Crystal	System	Functional	Remark	Reaction energy of filling the O vacancy (negative if favourable) (from ½F2, charge 0 when empty and +1 when filled, Fermi level at the conduction band minimum) [eV]	Reaction energy of filling the O vacancy (negative if favourable) (from ½F2, charge +2 when empty and +1 when filled, Fermi level at the conduction band minimum) [eV]
F on O's site in amorphous InGaZnO4 of low density (5.24 g/cm³)	at an O site originally bonded to Ga at 1.87 Å, In at 2.11 Å, In at 2.15 Å	HISS	a learned potential made the glass; not checked against measurements; one site in one model	-3.86	-5.12